r2SCAN+D3(BJ) run on Mg2 Sb1 Te2 (space group P6₃/mmc) (remark: doubtful: it includes the strain energy of another functional's geometry) finished: formation energy per atom = -0.34 eV per atom
PBE run on ordered Cs₀.₅Li₀.₅TaO₃ (space group Pmm2) finished: formation energy per atom = -2.61 eV per atom